Sc1 Zn3 Zr1, (010) thin film, about 13 Å thick (on the ordered crystal's own axes), with Mg for the outermost Sc by HSE06 → density of electronic states g(E) within roughly 0.2 eV on either side of the Fermi level 0.488 states/eV per atom
ordered Sn0.1875Ge0.8125 (No. 8), neutral vacant germanium site (site 4 of 9), 32-atom cell by GGA-PBEsol → theoretical energy gap between occupied and unoccupied states 0.000 eV
In1 La7 (No. 225), neutral vacant indium site, 32-atom cell by HSE06 → density of electronic states g(E) within roughly 0.4 eV on either side of the Fermi level 1.085 states/eV per atom
Hf1 N5 Nb4 (No. 87), (100) surface, 14.1 Å film by rev-vdW-DF2 → workfunction 3.57 eV
Co1 Si1 Ta4 (No. 124), (101) surface, 5.8 Å film by GGA-PBEsol → density of electronic states g(E) within roughly 0.2 eV on either side of the Fermi level 0.995 states/eV per atom
Ba4 O12 Ru3 Ta1 (No. 166), neutral vacant barium site (site 1 of 2), 40-atom cell by r²SCAN → density of electronic states g(E) within roughly 0.4 eV on either side of the Fermi level 0.283 states/eV per atom, spin polarization around the Fermi energy -58.09 %, total magnetic moment per cell 8 μ_B, maximum local spin moment 1.424 μ_B
LaY2Ga3N6 (C2) by HSE06 → ΔE_f -1.05 eV atom⁻¹
potarite (PdHg) by r²SCAN → density of electronic states g(E) within roughly 0.4 eV on either side of the Fermi level 0.280 states/eV per atom, Hill shear modulus 34.27 GPa, Hill-averaged Young's modulus 94.45 GPa, single-crystal elastic constant C11 175.8 GPa, single-crystal elastic constant C12 90.69 GPa, single-crystal elastic constant C13 117.2 GPa